First-principles data

| crystal | space group | system | method | remark | frequency of the lowest Γ-point optical mode (negative values denote imaginary frequencies) [1/cm] |
|---|---|---|---|---|---|
| Sc$_2$GaN$_3$ | P$\bar{3}$m1 | -1.5% (0001) biaxial strain | MACE-MPA-0 (machine-learned potential) | - | 111.3 |
| TaVC$_2$ | P$\bar{6}$m2 | - | MACE-MPA-0 (machine-learned potential) | - | 160.3 |
| HfSSe | - | sheet, +0.75% in-plane biaxial strain | PET-MAD-S 1.6 (machine-learned potential) | - | 115.4 |
| Cu2CrO4 | C2/c | - | MACE-MPA-0 (machine-learned potential) | - | 121.7 |
| NbS2 | - | sheet, on the lattice of VS2 | PBE | - | 221.9 |
| Sb2SSeTe | R3m, No. 160 | +1.5% biaxial (0001) strain at constant perpendicular cell length | MACE-MPA-0+D3(BJ) (machine-learned potential) | - | 54.09 |
| hexagonal-diamond Ge | P63/mmc | +0.8% uniaxial strain along [11-20] | PET-OMat-S (machine-learned potential) | - | 48.77 |
| Pt$_3$RuSiGe$_3$ | Pm | - | PET-OMat-S (machine-learned potential) | - | 51.73 |
| cubic perovskite CsPbBr$_3$ | - | uniaxial strain ε = +1.5% along [110] | PET-OMAD-S (machine-learned potential) | - | -26.15 |
| Zn4As3 | R-3m | - | PET-OMat-S (machine-learned potential) | doubtful: it relaxed to a cell whose proportions differ from the given one's by over 8% | -62.69 |
| Ti2IrPdSi4 | Pm | - | PET-OMat-S (machine-learned potential) | - | 71.72 |
| WO$_3$ | Pm$\bar{3}$m | - | PBE | - | -272.1 |